Simulation summary

K2NaInP2 in C2/c, No. 15, S substitutional on P (S_P), sublattice concentration 1/8
functional: DD-RSH-CAM
remark: doubtful
net spin moment of the cell: 0.500 μB
largest spin moment on one atom: 0.118 μB

Ag9Cu(110) surface in P4/mmm, No. 123, 4.1 Å thick film
functional: DFT (r2SCAN)
mean distance to the nearest neighbour: 2.764 Å
distance between the film's outermost nuclei: 2.116 Å
shortest distance between two atoms: 2.567 Å

Zn7S3Te4 in Imm2, neutral S vacancy (site 2 of 2), 28-atom cell
functional: hybrid DFT (HSE06)
mean outward shift of the defect site's first shell of neighbours: -0.013 Å
largest shift of a host atom: 0.561 Å

CaYAu2Ga4 in Amm2, neutral Ga vacancy (site 1 of 2), 32-atom cell
functional: hybrid DFT (HSE06)
density of states within about 0.4 eV of the Fermi level: 0.272 states/eV per atom

Y2Pt3PdGa4 in P-4m2, No. 115, neutral missing Y atom (v_Y), periodic cell with 30 atoms
functional: vdW-DF2
density of states within about 0.4 eV of the Fermi level: 0.569 states/eV per atom

layered LiNbO2, Si substitutional on O (Si_O), sublattice concentration 1/16
functional: DFT (r2SCAN)
calculated widest gap near the Fermi level: 1.304 eV
calculated gap between filled and empty levels: 0.145 eV

Ta2N in P-31m, O substituting for N (site 2 of 2), 1 in 9
functional: hybrid DFT (HSE06)
remark: doubtful: it includes the strain energy of another functional's geometry
substitution energy: -0.1 eV

NiAu2 in C2/m, No. 12
functional: MACE-MPA-0 (machine-learned potential)
volume: 16 Å³ per atom

MoN in P6_3/mmc, No. 194, Na substitutional on Mo (Na_Mo) (site 1 of 2), with 2.78% sodium
functional: r2SCAN+SOC
density of states within about 0.4 eV of the Fermi level: 0.379 states/eV per atom

SnSi3CGe3 in Pm, No. 6, P substitutional on Ge (P_Ge) (site 3 of 6), sublattice concentration 1/12
functional: BEEF-vdW
remark: doubtful: it includes the strain energy of another functional's geometry
substitution energy: -0.1 eV

Cr4ZnC2P in P-6m2, No. 187
functional: DFT-PBEsol
lattice constant a: 2.860 Å
lattice constant c: 11.77 Å
density: 6.535 g/cm³
mean distance to the nearest neighbour: 2.086 Å
shortest distance between two atoms: 1.915 Å

NbMo3Co3 in P-6m2, No. 187
functional: hybrid DFT (HSE06)
calculated band gap: 0.0 eV

LaAgCuGe2(100) surface in I-4m2, No. 119, 6.4 Å thick film
functional: r2SCAN+D3(BJ)-ATM+SOC
remark: doubtful
density of states within about 0.2 eV of the Fermi level: 0.448 states/eV per atom

YScIn2N4 in Cmmm, No. 65, P substitutional on N (P_N) (next to 4 In, 1 Sc and 1 Y), sublattice concentration 1/16
functional: hybrid DFT (HSE06)
calculated widest gap near the Fermi level: 0.463 eV
calculated gap between filled and empty levels: 0.463 eV

Zr4Fe2As3 in Amm2
functional: PET-OMat-S (machine-learned potential)
bulk modulus: 137 GPa

Ti2In5 in P4/mbm, (100) surface, 14.9 Å film
functional: hybrid DFT (HSE06)
work function: 3.9 eV

Sr4CrMoO8 in Cmmm, No. 65
functional: DFT (LDA)
remark: doubtful: it includes the strain energy of another functional's geometry
formation energy: -3.1 eV per atom

CdIn5Ga2As6Sb2 in Cm, No. 8, two widely spaced dopants
functional: hybrid DFT (HSE06)
calculated gap between filled and empty levels: 0.000 eV

BaMgAg(100) surface in I4/mmm, No. 139, 7.1 Å thick film
functional: DFT (LDA)
density of states within about 0.2 eV of the Fermi level: 0.715 states/eV per atom

LaGa6(101) surface in P4/nbm, No. 125, 9.4 Å thick film
functional: hybrid DFT (HSE06)
remark: doubtful: it includes the strain energy of another functional's geometry
surface energy: 0.9 J/m²

MgCr3Fe2O8 in R3m, No. 160, neutral missing Fe atom (v_Fe) (6-fold site), periodic cell with 28 atoms
functional: HISS
net spin moment of the cell: 12 μB
largest spin moment on one atom: 4.203 μB

MgRh4ZnGa2 in P4/mmm, neutral Ga vacancy (site 2 of 2), 32-atom cell, from the pure elements
functional: PET-MAD-S 1.6 (machine-learned potential)
formation energy: 4.0 eV

HfZr5Al2N2 in Amm2, No. 38
functional: DFT-PBEsol
longitudinal speed of sound in a polycrystal: 6.229 km/s
transverse speed of sound in a polycrystal: 3.666 km/s
elastic Debye temperature: 470.8 K

Ca3Ga2Ge2(010) surface in Immm, No. 71, 6.7 Å thick film
functional: hybrid DFT (HSE06)
work function: 3.5 eV

Fe3Pt2Ni in C2/m, No. 12
functional: PET-OMat-S (machine-learned potential)
volume: 13 Å³ per atom

Ca2HfThBr12 in Pmm2
functional: SevenNet-0+D3(BJ) (machine-learned potential)
formation energy: -1.9 eV per atom

Ca3STe2 in P-3m1, No. 164
functional: DFT-PBEsol
lattice constant a: 4.286 Å
lattice constant c: 10.59 Å

Ag3Cu7 in Pmmm, (110) surface, 4.0 Å film
functional: DFT-PBEsol
remark: doubtful: the cells may differ in a second way, such as a distortion that only some of them made, so their differences needn't come from the stated change
surface energy: 1.4 J/m²

Sr3Pt in P6_322, No. 182
functional: DFT (LDA)
remark: doubtful: it includes the strain energy of another functional's geometry
formation energy: -0.5 eV per atom

A15 Mo3Pt in Pm-3n, Pd substituting for Pt, 1 in 8
functional: hybrid DFT (HSE06)
substitution energy: 0.8 eV

Sr2HgAsSb(110) surface in Cmc2_1, No. 36, 8.8 Å thick film
functional: hybrid DFT (HSE06)
surface energy: 0.7 J/m²

Na4InBr5(110) surface in I4/m, No. 87, 13.5 Å thick film
functional: r2SCAN+rVV10
ionization potential: 4.3 eV